Calculated properties

Formula	Method	Remark	Result	expt.
Si(110)/Ge(110) interface, lattice match 3	r2SCAN+rVV10 with HSE06 band edges	this method missed its lab check	conduction band lineup (Si measured from Ge) -0.52 eV	the interface of Si with Ge: conduction band offset = 0.26 eV (in size, capacitance-voltage)
InAs(110)/cubic CdSe(110) interface	r2SCAN+rVV10 with dielectric-dependent hybrid r2SCAN band edges	this method missed its lab check	conduction band lineup (InAs measured from CdSe) -0.45 eV	-
InAs(110)/GaSb(110) interface	r2SCAN+rVV10 with HSE06 band edges	this method missed its lab check	conduction band lineup (InAs measured from GaSb) -0.90 eV	the interface of GaSb with InAs: conduction band offset = 0.92 eV (in size)
BP(100)/cubic GaN(100) interface, lattice match 2	hybrid DFT (HSE06)	this method missed its lab check	conduction band lineup (BP measured from GaN) 1.11 eV	-
CuGaSe2(110)/AlAs(110) interface	r2SCAN+rVV10	this method missed its lab check	conduction band lineup (CuGaSe2 measured from AlAs) -0.59 eV	-
AlAs(100)/GaAs(100) interface, lattice match 2	r2SCAN+rVV10 with dielectric-dependent hybrid r2SCAN band edges	this method missed its lab check	conduction band lineup (AlAs measured from GaAs) 0.25 eV	the interface of GaAs with AlAs: conduction band offset = 0.29 eV (AlAs's edge is the higher, 300 K)
SiC(110) (F-43m)/BP(110) interface	r2SCAN+rVV10 with dielectric-dependent hybrid r2SCAN band edges	this method missed its lab check	conduction band lineup (SiC measured from BP) -1.19 eV	-
AlAs(110)/Si(110) interface	r2SCAN+rVV10 with dielectric-dependent hybrid r2SCAN band edges	this method missed its lab check	conduction band lineup (AlAs measured from Si) 0.42 eV	-